Computed values

Formula & System & Method & Remark & Result \\
\hline
interstitial oxygen in amorphous indium gallium zinc oxide (In:Ga:Zn = 4:2:3) & at a site where it rests at charge 0 as a peroxide ion, with O bonded to In at 2.12 Å, In at 2.20 Å, In at 2.55 Å, and O bonded to Zn at 1.94 Å, In at 2.18 Å, Ga at 2.23 Å & HISS & a learned potential made the glass; not checked against measurements, and a related check on crystals missed; a single hole may be bound too weakly; one site in one model; includes a lasting rearrangement of the glass & effective correlation energy U -1.11 eV \\
extra carbon atom in an interstitial position near the SiO$_2$/SiC(11-20) boundary (4H polytype) & 0.9 Å into the 4H-SiC from interface 1, bonded to 1 C + 2 Si at charge +2, bonded to 1 C + 3 Si at charge -2 & r2SCAN meta-GGA & one site in one model; a lower state of another sort isn't counted; the defect moves or rebonds away from this site; the same calculation in HSE06 missed its lab check & effective correlation energy U (charge +1) 0.95 eV; effective correlation energy U (charge 0) 2.37 eV \\